Simulation summary

r²SCAN+rVV10 predicts that the (101) surface of Hg2SnSe4 (I-4) (remark: may be polar) has a surface energy of 0.48 J/m2.

r²SCAN gives the (001) surface of α-Sr2VO4 (I4/mmm) a surface energy of 0.73 J/m2.

r²SCAN predicts that the (0 4 1) PdSn4 surface (Ccce, No. 68) (remark: perhaps lowered by a distortion) has a surface energy of 0.50 J/m2.

r²SCAN+rVV10 predicts that the (1 1 3) BiGeTe3 surface (Cmc21, No. 36) has a surface energy of 0.35 J/m2.

r²SCAN+rVV10 predicts that the (1 1 -2) ordered Cs2Te1.5S1.5 surface (P1, No. 1) has a surface energy of 0.31 J/m2.

r²SCAN+rVV10 predicts that the (11-1) surface of ZnAl6Si2 (C2/m) has a surface energy of 0.98 J/m2.

r²SCAN gives the (1 0 0) TbNbO4 surface (I41/amd, No. 141) a surface energy of 0.65 J/m2.

r²SCAN predicts that the (103) surface of NiCu2Al6 (I4/mmm) (no spin) has a surface energy of 1.46 J/m2.

r²SCAN gives the (1 0 -1) Li2SiO3 surface (C2/m, No. 12) a surface energy of 0.84 J/m2.

r²SCAN predicts that the (1 0 0) Mo6IrGe surface (Pm-3, No. 200) has a surface energy of 2.66 J/m2.

r²SCAN predicts that the (001) surface of Hg11ZnS12 (P1) (remark: may be polar) has a surface energy of 0.23 J/m2.

r²SCAN gives the (3 1 1) ZrB12 surface (Fm-3m, No. 225) (remark: perhaps lowered by a distortion) a surface energy of 2.82 J/m2.

r²SCAN+rVV10 predicts that the (100) surface of zinc-blende CuCl (F-43m) has a surface energy of 0.22 J/m2.

r²SCAN+rVV10 gives the (12-32) AcN surface (R3m, No. 160) a surface energy of 1.00 J/m2.

r²SCAN predicts that the (2 1 1) NaInPb2 surface (P4/mmm, No. 123) has a surface energy of 0.38 J/m2.

r²SCAN predicts that the (10-10) K3Nb3O6(BO3)2 surface (P31m, No. 157) has a surface energy of 1.03 J/m2.